Simulation summary

At the r2SCAN level, HfW4N8 (P2/m) shows a magnetic moment of 0.0 μ_B/atom.
At the r2SCAN+rVV10 level, AgCuAuTaTe4 (#111) shows a volume of 29 Å3/atom.
At the HSE06 level, MgIn2S4 (Fd-3m) shows a calculated lowest direct bandgap of 2.75 eV.
At the an optimally tuned hybrid (PBE-based) level, Cs2SbOF5 (#8) shows a short-range HFX fraction αSR (tuned) of 28.6 % and a spread Ω of the Wannier function used in the optimal tuning of 1.68 Å².
According to r2SCAN, Li3Cu(SO4)2·2H2O (P1) has a self-trapped hole (STH) level above Ev of 3.57 eV and a hole self-trapping energy of 1.77 eV.
According to r2SCAN+rVV10, LiMg7Hg7TcSe8S8 (#6) has a magnetic moment of 0.0 μ_B/atom.
At the r2SCAN+rVV10 level, Lu2CdSe4 (lutetium cadmium selenide) (#74) shows a calculated lowest direct bandgap of 1.41 eV.
At the r2SCAN+U+rVV10 level, the (1 1 0) face of Lu2Cu2O5 (lutetium copper oxide) (#33) shows a surface energy per unit area of 1.4 J m⁻².
According to r2SCAN, Cu2Cd2Zn2GeS7 (Imm2) has a r2SCAN high-frequency relative permittivity of 9.79.
According to r2SCAN, the (1 1 1) face of intermetallic Pt2Ga (#225) has a workfunction of 5.2 eV.
At the r2SCAN+rVV10 level, NiTiF8 (nickel titanium fluoride) (#5) shows a magnetic moment of 0.0 μ_B/atom.
At the r2SCAN level, TaReSi4 (P6422) shows a theoretical density of 9.81 g/cc, a decomposition energy (negative if stable) of 87 meV/atom and a cohesive energy of 6.03 eV per atom.
At the r2SCAN level, La2SnO (lanthanum tin oxide) (#152) shows a magnetic moment of 0.0 μ_B/atom.
According to r2SCAN, LaMgGe (lanthanum magnesium germanide) (#63) has a theoretical density of 4.53 g/cc, a decomposition energy (negative if stable) of 301 meV/atom, a cohesive energy of 3.59 eV per atom and a DOS(EF) of 0.53 per eV per atom.
At the r2SCAN+rVV10 level, AsTe5 (#65) shows a theoretical density of 6.55 g/cc, a decomposition energy (negative if stable) of 84 meV/atom, a cohesive energy of 2.52 eV per atom and a DOS(EF) of 0.49 per eV per atom.
At the r2SCAN+rVV10 level, SiTe2 (I-43m) (no spin) shows a volume of 42 Å3/atom.
At the HSE06 level, Y2Nb2O7 (yttrium niobium oxide) (#109) shows a calculated lowest direct bandgap of 0.98 eV.
According to HSE06, Tl2TiO5 (Pbam) has a calculated electronic band gap of 1.8 eV.
According to r2SCAN, NiPt2Sb3 (P63/mmc) has a volume of 20 Å3/atom.
At the r2SCAN level, a neutral missing Mn atom in intermetallic MnNi3Al4 (#65) (at the Mn-rich extreme) shows a formation energy of 0.9 eV.
At the r2SCAN+rVV10 level, Ba6Sc2HfNbO12Br2 (P4mm) shows a theoretical density of 6.21 g/cc, a decomposition energy (negative if stable) of 32 meV/atom, a cohesive energy of 6.35 eV per atom and a DOS(EF) of 0.08 per eV per atom.
According to r2SCAN, Zr2Co5GeB2 (#127) has an enthalpy of formation of -0.4 eV per atom.
According to r2SCAN, Li6Cu4Zn4BeSi5S20 (#82) has a volume of 18 Å3/atom.
When SiS2 (Ibam) is measured, the cohesive energy is 4.21 eV per atom (heats of formation). When SiS2 (orthorhombic, Ibam) is measured, the density is 2.02 g/cm³. At the r2SCAN level, SiS2 (C2) shows a theoretical density of 1.58 g/cc and a cohesive energy of 4.24 eV per atom.
At the r2SCAN+U level, CdV7F16 (cadmium vanadium fluoride) (#71) shows an enthalpy of formation of -2.9 eV per atom.
According to r2SCAN, the (0 2 1) face of BaCu5Si3 (barium copper silicide) (#63) (remark: perhaps lowered by a distortion) has a surface energy per unit area of 1.1 J m⁻².
According to r2SCAN, EuBO3 (europium borate) (#11) has a calculated electronic band gap of 0.4 eV.
According to optB86b-vdW, Rb2Li4O3 (rubidium lithium oxide) (#139) has a magnetic moment of 0.0 μ_B/atom.
According to r2SCAN, the (0001) face of CaTa2N2 (calcium tantalum nitride) (#166) has a workfunction of 3.3 eV.
At the HSE06+D3 level, Cu2ClF3 (#36) shows a calculated lowest direct bandgap of 3.62 eV, a theoretical density of 4.28 g/cc and a decomposition energy (negative if stable) of 108 meV/atom.
According to r2SCAN, CsLaTaNbO7 (#7) has an enthalpy of formation of -3.2 eV per atom.
According to r2SCANh, KMnS2 (potassium manganese sulfide) (#2) has a volume of 26 Å3/atom.